First-principles data

PET-OMat-S (machine-learned potential) gives GeNiPtSi in P21, no. 4 a lowest optical phonon frequency at Γ (imaginary shown as negative) of 56.40 cm^-1.

DFT-r2SCAN predicts that a neutral missing tellurium atom (VTe) (4-fold site) in sylvanite (AgAuTe4) (24-atom cell, μ_i = μ_i(pure element)) (remark: doubtful: it includes the strain energy of another functional's geometry) has a defect formation enthalpy ΔH_f of 1.1 eV.